Computed values

| Compound | Symmetry | Theory | Remark | Mixing enthalpy with respect to Pa-3 PbS2 and Pa-3 SnS2 [meV atom⁻¹] |
|---|---|---|---|---|
| SnPb3S8 | R-3 | PET-OMat-S (machine-learned potential) | doubtful: the cell and its end members may not have kept one structure | 0.280 |
| Sn3PbS8 (tin lead sulfide) | R-3 | rev-vdW-DF2 | doubtful: it includes the strain energy of another functional's geometry | -0.480 |